MoAs2 (molybdenum diarsenide) in #194, lattice fixed to that of CrAs2 by HSE12s -> calculated band gap 0.00 eV; vs experiment: unstrained MoAs2 (C2/m): band gap = 0 eV (a metal, no gap)
BSi2As in #122 by PET-OMAD-S (machine-learned potential) -> shear modulus (Hill average) 74.16 GPa, Young's modulus (Hill average) 180.4 GPa, elastic constant C11 182.3 GPa, elastic constant C12 64.46 GPa, elastic constant C13 71.24 GPa, elastic constant C33 175.2 GPa
NaAg4Cl5 in #139, +1.5% strain along the [001] axis, no transverse cell relaxation by r2SCAN+D4 -> calculated band gap 1.66 eV
L21 ScCu2In, (001) plane strained biaxially by -2% by r2SCAN+D3(BJ)-ATM+SOC -> density of states within about 0.2 eV of the Fermi level 0.341 states/eV per atom, mean Fermi velocity 6.136 10⁵ m/s, energy relative to the unstrained cell 5.337 meV/atom, mean in-plane stress, positive in tension -2.655 GPa
TiSnS4 in P3m1 by r2SCAN+D3(BJ) (remark: doubtful) -> hole mass (harmonic mean over directions) 0.279 m_e
hexagonal diamond silicon, under uniaxial strain of -1% in the [0001] direction by HLE17 -> calculated smallest direct gap 1.642 eV; vs experiment: unstrained Si (diamond, Fd-3m): smallest direct gap = 3.4 eV (approximate)
Hg3Zn2S4Te in R3m by GGA-PBEsol -> volume 24.5 Å³/atom
Te (tellurium) in #152, under uniaxial strain of +1% in the [0001] direction by r²SCAN -> calculated smallest direct gap 0.499 eV; vs experiment: unstrained Te (hexagonal, P3121): band gap = 0.32 eV (electrical conductivity)
Cu3As2O8 in #2 by HSE06 (remark: not the ground state; without LO-TO splitting) -> top optical phonon 904 cm-1
CaMoN2 in P63/mmc by PET-MAD-S 1.6+D3(BJ) (machine-learned potential) -> energy of formation -1.18 eV/atom
ordered RbAuSe0.5Te0.25S0.25 in #44, at p = 2 GPa by r²SCAN -> mean electronic relative permittivity 4.879, long-wavelength refractive index (mean over directions) 2.209
ordered Zr0.5Ti1.5N in #38 by SevenNet-0 (machine-learned potential) -> volume 13.3 Å³/atom